DFT results

| formula | system | functional | remark | Em of the substitutional P–Cu vacancy pair along [-101] [eV] | Em of the substitutional P–Cu vacancy pair along [1-21] [eV] | energy barrier for P interstitial or interstitialcy migration along [-101] [eV] | energy barrier for P interstitial or interstitialcy migration along [1-21] [eV] |
|---|---|---|---|---|---|---|---|
| P diffusion along the Cu(111)/N-terminated TiN(111) coincidence interface | surface cell ratio 4:3, misorientation 30°, ε1 = -2.4% and ε2 = -2.4% in TiN | RPBE | the same calculation in r2SCAN missed its lab check; an idealized interface | 0.92 | 0.92 | 0.38 | 0.38 |